compound, symmetry, case, theory, remark, surface energy [J/m²]
CuZr5Sb3, "P63/mcm, hexagonal", (11-20) surface plane, r2SCAN, -, 1.48
Ga2SrTe4, "Cccm, orthorhombic", (0 2 3) surface plane, r2SCAN+rVV10, may be polar, 0.45